Simulation summary

Crystal	Symmetry	Case	Theory	Remark	Result
rhombohedral thallium lead iodide	R-3	-	PET-OMat-S (machine-learned potential)	-	lowest optical phonon frequency at Γ (imaginary shown as negative) 20.92 cm⁻¹
CsRbK2BeAs2	R3m	-	DFT-PBEsol	-	CBM effective mass 0.26 m0
monoclinic Ba₂CaSnSe₄	P2/m	-	PET-MAD-S 1.6 (machine-learned potential)	-	bulk elastic modulus 44 GPa
K2MgCdP2	P-4m2	-	DFT-PBEsol	-	bulk elastic modulus 33 GPa
CdAl4Sb4Se	R3m	-	SevenNet-l3i5 (machine-learned potential)	-	volume 30 Å³/atom
tetragonal MoNi	P4/mmm	on the lattice of MoIr	PET-OMat-S (machine-learned potential)	without LO-TO splitting	top zone-centre optical mode 147 cm⁻¹
rhombohedral SrIrCuZn	R3m	-	PBEsol+U	-	volume 21 Å³/atom
rhombohedral ordered Ga₀.₆₂₅Al₀.₃₇₅P	R3m	-	DFT-r2SCAN	-	lowest optical phonon frequency at Γ (imaginary shown as negative) 43.87 cm⁻¹; direction-averaged lattice contribution to the thermal conductivity at 300 K 51.44 W/m·K; κ_ph(300 K) perpendicular to the c axis 61.36 W/m·K; κ_L along the c axis at 300 K 31.59 W/m·K; mean phonon thermal conductivity κ_ph at 300 K, excluding phonon-isotope scattering 53.64 W/m·K